DFT results

compound; space group; case; functional; lattice constant a [Å]; lattice constant c [Å]; change in volume per atom [%]
YVO4; I41/amd; Ir substituting for Y, 1 in 6; PBEsol; 7.081; 6.191; -1.650